[HSE06 hybrid DFT] molybdenum diphosphide (Cmc2_1, No. 36), sheared by +2.25% between the [001] and [010] axes: near-Fermi-level density of states (DOS, window half-width ≈ 0.2 eV) = 0.115 states/eV per atom, total energy per atom referenced to zero strain = 3.972 meV per atom, shearing stress = 3.925 GPa
[PET-MAD-S 1.6 (machine-learned potential)] yttrium fluorosulfide (Pnma, No. 62), under biaxial strain of -3% in the (001) plane: total energy per atom referenced to zero strain = 14.25 meV per atom, average in-plane stress (tensile positive) = -3.937 GPa
[DFT-LDA] gallium arsenate (Cmmm, No. 65): computed smallest direct gap = 1.032 eV
[DFT (PBEsol)] Ga2AlPAs2 (I-4m2): hole effective mass (harmonic mean over directions) = 0.172 m_0, G_VRH = 44.62 GPa, Young's modulus E in the Hill approximation = 111.7 GPa, single-crystal elastic constant C11 = 143.1 GPa, single-crystal elastic constant C12 = 27.47 GPa
[DFT-LDA] ZnBiI (Cmcm, No. 63): volume per atom = 34.1 Å³/atom
[r2SCAN+D3(BJ)] beta-GaS (P63/mmc): computed band-gap energy = 1.95 eV [experimental value: band gap = 2.5 eV]
[GW (G₀W₀@r2SCAN)] GeSi4 (I-4m2, No. 119): computed band-gap energy = 1.14 eV [experimental value: Si0.8Ge0.2 (alloy, amorphous): optical gap = 1.62 eV (film, hydrogenated (a-Si1-xGex:H), glow discharge)]
[r2SCAN meta-GGA] HfW3 (P4/mmm): E_f = 0.11 eV per atom
[HSE06 hybrid DFT] double perovskite Sr2AlTaO6 (Fm-3m), -2.4% uniaxial strain along [001]: minimum optical phonon frequency ω_min at the Γ point (imaginary modes negative) = -37.06 cm^-1
[MS1] fluorite-type AuIn2: near-Fermi-level density of states (DOS, window half-width ≈ 0.2 eV) = 0.326 states/eV per atom, mean Fermi velocity ⟨vF⟩ = 11.97 10⁵ m/s
[r2SCAN meta-GGA] La6BiSe12 (R-3, No. 148): minimum optical phonon frequency ω_min at the Γ point (imaginary modes negative) = 44.54 cm^-1
[r2SCAN meta-GGA] tau-manganese aluminum (P4/mmm, No. 123), -0.5% [100] uniaxial strain: magnetic moment per atom = 1.36 μ_B/atom
[DFT (PBEsol)] Rb2HgGeSe4 (I-42m, No. 121), under biaxial strain of -1.5% in the (100) plane (remark: without LO-TO splitting): top zone-centre optical mode = 265 cm^-1
[r2SCAN meta-GGA] Ba2SiGeSe6 (C2) (remark: doubtful): hole effective mass (harmonic mean over directions) = 0.992 m_0
[r2SCAN meta-GGA] AuSn (Pm-3m, No. 221): crystal density = 12.04 g/cm3, average nearest-neighbor distance = 3.047 Å, cell length a = 3.518 Å, minimum pair distance r_min around Au sites = 3.047 Å [experimental value: AuSn (P63/mmc): density = 11.833 g/cm³ (287.8 K, specific gravity of alloy at this composition)]
[MACE-MPA-0 (machine-learned potential)] SrO3 (Aea2, No. 41), sheared by +1.5% between the [100] and [010] axes (remark: doubtful: it relaxed to a cell whose proportions differ from the given one's by over 8%): total energy per atom referenced to zero strain = 0.294 meV per atom, shearing stress = 0.423 GPa
[DFT (PBEsol)] LaPtZnAl2 (I4mm, No. 107): incompressibility = 98 GPa
[PBEsol+D3] SrMgZn4 (P6/mmm, No. 191): E_f = -0.17 eV per atom
[optB88-vdW] La4ZnIn (P4/mmm, No. 123): near-Fermi-level density of states (DOS, window half-width ≈ 0.2 eV) = 1.437 states/eV per atom
[DFT (PBEsol)] Ba4SbAs3O14 (C2/m, No. 12): volume per atom = 13.4 Å³/atom
[HSE12] Ag2In2SeS3 (C2), +1.5% biaxial strain in the (001) plane, other dimensions held: computed band-gap energy = 1.70 eV
[r2SCAN meta-GGA] rock-salt hafnium nitride (Fm-3m, No. 225), under biaxial strain of +2% in the (111) plane, other dimensions fixed: bulk resistivity × MFP, basal plane = 6.815 10⁻¹⁶ Ω m², out-of-plane (c-axis) ρλ product = 7.040 10⁻¹⁶ Ω m², total energy per atom referenced to zero strain = 18.10 meV per atom, average in-plane stress (tensile positive) = 11.90 GPa
[r2SCAN meta-GGA] Sr2CdBi2 (Cmc21): CBM effective mass = 0.05 m_0
[r2SCAN meta-GGA] CdGa4P4Se (R3m): volume per atom = 21.6 Å³/atom
[DFT (PBEsol)] trigonal BaSi2 (P-3m1), +5.4% shear strain between [0001] and [1-100]: near-Fermi-level density of states (DOS, window half-width ≈ 0.2 eV) = 0.385 states/eV per atom, mean Fermi velocity ⟨vF⟩ = 5.714 10⁵ m/s, direction-averaged ωp = 4.120 eV, bulk resistivity × MFP, directional mean = 20.01 10⁻¹⁶ Ω m², total energy per atom referenced to zero strain = 11.54 meV per atom, shearing stress = 2.786 GPa
[MACE-MPA-0 (machine-learned potential)] B2AsN (P-4m2) (remark: doubtful: it relaxed to a cell whose proportions differ from the given one's by over 8%): volume per atom = 9.7 Å³/atom
[DFT (PBEsol)] Mg2Cd3S3Te2 (R3m, No. 160): E_f = -0.73 eV per atom
[r2SCAN meta-GGA] cobalt digermanide (Fm-3m, No. 225): volume per atom = 14.6 Å³/atom
[DFT-LDA] ZrSe2Br2 (C2/m, No. 12): CBM effective mass = 0.83 m_0
[DFT (PBEsol)] Cd2OS (Pnma, No. 62) (remark: without LO-TO splitting): top zone-centre optical mode = 491 cm^-1
[B3LYP+SOC] RbLiGeF6 (P312, No. 149): computed smallest direct gap = 8.886 eV
[vdW-DF-cx] CaCdZn2S4 (Amm2, No. 38), +1.5% [100] uniaxial strain: computed smallest direct gap = 1.612 eV